## GaIn3As3Sb at −1% strain
VASP (HSE06, coarse mesh) results
radiative recombination rate constant B: 0.279 10⁻¹⁰ cm³/s
log10 of the direct hole-hole-electron Auger recombination coefficient: -26.23 cm⁶/s
height of the lowest side valley (X or L): 0.519 eV

## Zr2HgBiN in P-3m1, no. 164
r²SCAN results
net spin moment: 0.00 Bohr magnetons per atom

## Zn5TeSe4 in I-4, no. 82
HSE06 results
calculated min. direct gap: 2.38 eV

## Cs2Zr11NbTe8 in Pmma, (010) surface, another cut
r²SCAN results
E_surf: 0.28 J/m2